Hf5Se4 (I4/m), Br substituting for Se, 1 in 12; HSE06; electronic density of states near the Fermi level (within about 0.4 eV) 0.318 states/eV per atom
Sc3As2 (Pnma), neutral Sc monovacancy (site 1 of 3), simulation box of 40 atoms; PBEsol; electronic density of states near the Fermi level (within about 0.4 eV) 0.833 states/eV per atom
InAg6Sb (P4/mmm); PBEsol; electronic density of states near the Fermi level (within about 0.4 eV) 0.273 states/eV per atom
ordered W0.5Mo0.5 (P4/nmm), neutral H at an interstitial site, simulation box of 32 atoms; N12; electronic density of states near the Fermi level (within about 0.4 eV) 0.605 states/eV per atom